Computed values

Crystal & Case & Functional & Remark & Result \\
\hline
a Ga vacancy near the interface of pseudomorphic Al0.25Ga0.75N on GaN(0001) & 6.1 Å into the Al0.25Ga0.75N from interface 2, the N face, (000-1), of GaN against Al0.25Ga0.75N, at a site bonded to 4 N & TASK & one site in one model; one charge is only metastable; the defect moves or rebonds away from this site; includes a wider rearrangement of the stack; a broken-symmetry spin state; the same calculation in HSE06 missed its lab check & E$_{t}$ − E$_{v}$ (+2/+1), GaN -0.41 eV \\
Ga vacancy near the GaN(0001)/Al$_{2}$SiO$_{5}$ interface & interface 1: Ga-polar GaN(0001) against Al$_{2}$SiO$_{5}$, site 6.1 Å into GaN with 4 N neighbours & HISS & one site in one model; the defect moves or rebonds away from this site; not converged with the cell's size; the same calculation in HSE06 missed its lab check & E$_{t}$ − E$_{v}$ (+3/+2), GaN 1.23 eV \\
Ga dangling bond with three N back-bonds plus an added F atom near the interface between Si$_{3}$N$_{4}$ and GaN(1$\bar{1}$00) & depth in GaN = 0.6 Å, relative to interface 1 & r2SCAN & one site in one model; a metastable level in HSE06; a lower structure may be missing; the passivant also bonds to other atoms; the carrier is trapped on other atoms nearby; the same calculation in HSE06 missed its lab check & E$_{t}$ − E$_{v}$ (+1/0), GaN 0.77 eV \\
H interstitial near where HfO$_{2}$ meets the (0001) face of GaN & interface 1: amorphous HfO$_{2}$ on the (0001) Ga-terminated face of GaN, site 1.3 Å into the HfO$_{2}$, bonded to 1 O at q = +1, to 2 Hf at q = -1 & HSE06 & one site in one model; a metastable level; includes a wider rearrangement of the stack; the H stays a proton, with its electrons on the stack's own atoms; not converged with the cell's size; this method missed its lab check & E$_{t}$ − E$_{v}$ (0/-1), GaN 1.94 eV; E$_{c}$ − E(0/-1), GaN 1.27 eV; thermodynamic charge-state transition energy (0/-1) measured from the valence band top of amorphous HfO$_{2}$ 2.92 eV; E$_{c}$ − E(0/-1), amorphous HfO$_{2}$ 2.63 eV \\
O vacancy with added H near the interface of SiO$_{2}$ on the polar faces of GaN & interface 1, GaN (0001) (Ga face)/amorphous SiO$_{2}$, d = 1.2 Å into the SiO$_{2}$ & HISS & one site in one model; a metastable level in HSE06; includes a wider rearrangement of the stack; the same calculation in HSE06 missed its lab check & E$_{t}$ − E$_{v}$ (+1/0), GaN 3.76 eV; E$_{t}$ − E$_{v}$ (0/-1), GaN 3.18 eV \\
an O vacancy near the interface of Al2O3 on GaN(0001) & 4.8 Å into the amorphous Al2O3 from interface 1, the Ga face, (0001), of GaN against Al2O3 & r2SCAN & one site in one model; one charge is only metastable; includes a wider rearrangement of the stack; the defect moves or rebonds away from this site; a lower structure may be missing; the same calculation in HSE06 missed its lab check & E$_{t}$ − E$_{v}$ (+2/+1), GaN 3.54 eV \\